DFT results

Within MACE-MPA-0 (machine-learned potential), Co₇Mo₄Ti₂ [R3m, no. 160] (remark: without LO-TO splitting) is found to have a top zone-centre optical mode of 288 cm^-1.
SrBaNI [R3m, no. 160] was studied in PBEsol (remark: without LO-TO splitting), where its top zone-centre optical mode equals 346 cm^-1.